Calculated properties

InN (0001)A/cubic ZrO2 (111)
functional: r2SCAN+rVV10 with HSE06 band edges
valence band discontinuity ΔEv (positive if higher in InN): 1.56 eV
conduction band discontinuity ΔEc (positive if higher in InN): -2.75 eV

cubic HfO2 (111)/B6As (0001)
functional: r2SCAN+rVV10 with HSE06 band edges
valence band discontinuity ΔEv (positive if higher in HfO2): -2.12 eV
conduction band discontinuity ΔEc (positive if higher in HfO2): -0.0777 eV

SrCO3 (101)/orthorhombic BiVO4 (010)
functional: r2SCAN+rVV10 with HSE06 band edges
valence band discontinuity ΔEv (positive if higher in SrCO3): 0.525 eV
conduction band discontinuity ΔEc (positive if higher in SrCO3): 3.38 eV

tetragonal ZrO2 (001)/CaWO4 (001)
functional: r2SCAN+rVV10 with HSE06 band edges
valence band discontinuity ΔEv (positive if higher in ZrO2): 0.0161 eV
conduction band discontinuity ΔEc (positive if higher in ZrO2): 0.127 eV

Ar (110)/RbAgO (100), lattice match 4
functional: r2SCAN+rVV10 with HSE06 band edges
valence band discontinuity ΔEv (positive if higher in Ar): -6.93 eV
conduction band discontinuity ΔEc (positive if higher in Ar): 0.600 eV

Li2Te (110)/Ca3PN (110)
functional: r2SCAN+rVV10 with HSE06 band edges
valence band discontinuity ΔEv (positive if higher in Li2Te): -1.72 eV
conduction band discontinuity ΔEc (positive if higher in Li2Te): -0.419 eV

tetragonal BaTiO3 (110)/SiB3 (110)
functional: r2SCAN+rVV10 with HSE06 band edges
valence band discontinuity ΔEv (positive if higher in BaTiO3): -3.01 eV
conduction band discontinuity ΔEc (positive if higher in BaTiO3): -1.92 eV

CaF2 (110)/Ca3AsN (100)
functional: r2SCAN+rVV10 with HSE06 band edges
valence band discontinuity ΔEv (positive if higher in CaF2): -6.42 eV
conduction band discontinuity ΔEc (positive if higher in CaF2): 1.44 eV

MgF2 (101)/Gd3GaO6 (110)
functional: r2SCAN+rVV10 with HSE06 band edges
remark: 4f levels left out
valence band discontinuity ΔEv (positive if higher in MgF2): -3.59 eV
conduction band discontinuity ΔEc (positive if higher in MgF2): 0.720 eV

MgF2 (100)/K2SO4 (001)
functional: r2SCAN+rVV10 with HSE06 band edges
valence band discontinuity ΔEv (positive if higher in MgF2): -2.35 eV
conduction band discontinuity ΔEc (positive if higher in MgF2): -0.304 eV

P2O5 (100)/ZnP2 (001)
functional: r2SCAN+rVV10 with HSE06 band edges
valence band discontinuity ΔEv (positive if higher in P2O5): -5.76 eV
conduction band discontinuity ΔEc (positive if higher in P2O5): -0.275 eV

Ba2MgWO6 (100)/SiGe (110), lattice match 2
functional: r2SCAN+rVV10 with HSE06 band edges
valence band discontinuity ΔEv (positive if higher in Ba2MgWO6): -4.00 eV
conduction band discontinuity ΔEc (positive if higher in Ba2MgWO6): -0.716 eV

cubic ZnS (110)/CoF2 (100)
functional: r2SCAN+rVV10 with HSE06 band edges
valence band discontinuity ΔEv (positive if higher in ZnS): 1.03 eV
conduction band discontinuity ΔEc (positive if higher in ZnS): -0.537 eV

MgBr2 (0001)/P (010)
functional: r2SCAN+rVV10 with HSE06 band edges
valence band discontinuity ΔEv (positive if higher in MgBr2): -3.31 eV
conduction band discontinuity ΔEc (positive if higher in MgBr2): 1.75 eV

La2O2S (0001)/CaMg2N2 (10-11), lattice match 3
functional: r2SCAN+rVV10 with HSE06 band edges
valence band discontinuity ΔEv (positive if higher in La2O2S): -1.89 eV
conduction band discontinuity ΔEc (positive if higher in La2O2S): -1.12 eV

trigonal La2O3 (0001)/PbTi3O7 (001)
functional: r2SCAN+rVV10 with HSE06 band edges
valence band discontinuity ΔEv (positive if higher in La2O3): -0.457 eV
conduction band discontinuity ΔEc (positive if higher in La2O3): 1.53 eV

trigonal SiO2 (01-11)/hexagonal CdSe (11-20)
functional: r2SCAN+rVV10 with HSE06 band edges
valence band discontinuity ΔEv (positive if higher in SiO2): -2.91 eV
conduction band discontinuity ΔEc (positive if higher in SiO2): 3.50 eV

P42/mnm SnO2(100) on P42/mnm MnF2(100), fit 2
functional: r2SCAN+rVV10 with HSE06 band edges
valence band discontinuity ΔEv (positive if higher in SnO2): -1.01 eV
conduction band discontinuity ΔEc (positive if higher in SnO2): -2.97 eV

KCl (100)/CdTe (110)
functional: r2SCAN+rVV10 with HSE06 band edges
valence band discontinuity ΔEv (positive if higher in KCl): -2.82 eV
conduction band discontinuity ΔEc (positive if higher in KCl): 2.48 eV

SnS2 (0001)/GaSe (0001) [P6_3/mmc]
functional: r2SCAN+rVV10 with HSE06 band edges
valence band discontinuity ΔEv (positive if higher in SnS2): -1.77 eV
conduction band discontinuity ΔEc (positive if higher in SnS2): -1.28 eV

Cmcm MgTi2O5(110) on P63mc ZnO(10-10)
functional: r2SCAN+rVV10 with HSE06 band edges
valence band discontinuity ΔEv (positive if higher in MgTi2O5): -0.736 eV
conduction band discontinuity ΔEc (positive if higher in MgTi2O5): 1.19 eV

Pm-3m CsBr(110) on I-42d CuGaS2(110)
functional: r2SCAN+rVV10 with HSE06 band edges
valence band discontinuity ΔEv (positive if higher in CsBr): -2.22 eV
conduction band discontinuity ΔEc (positive if higher in CsBr): 1.16 eV

P-421m BaS3(100) on Fddd RuGa2(001)
functional: r2SCAN+rVV10 with HSE06 band edges
valence band discontinuity ΔEv (positive if higher in BaS3): -0.919 eV
conduction band discontinuity ΔEc (positive if higher in BaS3): 0.943 eV

CaPdF6 (11-20)/PbS (100)
functional: r2SCAN+rVV10 with HSE06 band edges
valence band discontinuity ΔEv (positive if higher in CaPdF6): -4.05 eV
conduction band discontinuity ΔEc (positive if higher in CaPdF6): -0.0553 eV